Computed values

When zircon-type TaBO4 is calculated with DD-RSH-CAM with spin-orbit coupling, the calculated bandgap difference (lowest direct − fundamental, DD-RSH-CAM) is 0.05 eV.

When lanthanum tungsten oxide (La2WO6) [Pmn2_1, #31] is calculated with r2SCAN, Reuss's bound at 300 K, the r2SCAN-calculated K_Reuss at 300 K is 124.3 GPa.